| Compound | Symmetry | System | Theory | Remark | Result | expt. |
|---|---|---|---|---|---|---|
| Li4CuNBrCl | Imm2 | +1% biaxial strain in the (010) plane, other dimensions held | GW (G0W0 from r2SCAN) | - | calculated energy gap 2.23 eV | - |
| trigonal Tl2CsI3 | P-3m1, no. 164 | - | WC | - | volume 45.1 Å3/atom | - |
| rhombohedral CuAg | R-3m, no. 166 | - | EAM (force field) | - | compression modulus 114 GPa | - |
| trigonal Cu2Co | P-3m1, no. 164 | - | r2SCAN | - | volume 11.3 Å3/atom | - |
| cubic W3FeV4 | Im-3m, no. 229 | - | r2SCAN | without LO-TO splitting | highest Γ-point phonon frequency 326 cm⁻¹ | - |
| ZrPt2Cu | I4/mmm | on the lattice of TiPt2Cu | HISS | - | density of states N(E) averaged over approximately E_F ± 0.2 eV 0.279 states/eV per atom; average Fermi velocity 7.488 10⁵ m/s | - |
| orthorhombic W3V | Immm, no. 71 | - | MACE-MPA-0 (machine-learned potential) | - | Debye temperature from elastic wave velocities 366.9 K | - |
| Sc8Zr2ZnIn | I4/mmm | - | MACE-MPA-0 (machine-learned potential) | - | lowest ω_opt(Γ) (< 0 if imaginary) 66.81 cm⁻¹ | - |
| cubic FeLaF6 | Fm-3m, no. 225 | (110) plane strained biaxially by -1.6% | PBEsol | - | magnetic moment per atom 0.62 Bohr magnetons per atom | - |
| orthorhombic FeMn5 | Cmmm, no. 65 | - | SevenNet-0 (machine-learned potential) | - | volume 10.8 Å3/atom | - |
| orthorhombic Ag3CaSi2 | Cmmm, no. 65 | - | LDA | - | volume 17.7 Å3/atom | - |
| InGa2AlAs4 | Pmm2 | +2.4% biaxial strain in the (100) plane | SOGGA | without LO-TO splitting | highest Γ-point phonon frequency 357 cm⁻¹ | - |
| cubic Au (gold) | Fm-3m, no. 225 | +3% strain along [001], no Poisson relaxation | r2SCAN | - | basal-plane resistivity due to electron-phonon scattering at 300 K 3.644 μΩ·cm; phonon-limited resistivity along the c axis at 300 K 3.733 μΩ·cm; electron-phonon mass enhancement parameter λ 0.260; electron MFP at 300 K 24.46 nm | unstrained Au (Fm-3m): resistivity = 2.3 μΩ cm (298 K), electron–phonon coupling constant = 0.13 (femtosecond pump-probe reflectivity); unstrained Au (fcc, Fm-3m): resistivity = 2.4 μΩ cm (293 K) |
| monoclinic ordered Sn0.5Ge0.5Se0.75Te0.25 | Pm, no. 6 | ε_[010] = +4.5%, uniaxial | r2SCAN | - | calculated E_g^dir 0.769 eV | - |
| tetragonal SnAl2ZnAs4 | I-42m, no. 121 | - | PBEsol | - | formation enthalpy -0.29 eV atom⁻¹ | - |
| orthorhombic Rh3AsP | I212121, no. 24 | - | HSE06 | without LO-TO splitting | highest Γ-point phonon frequency 413 cm⁻¹ | - |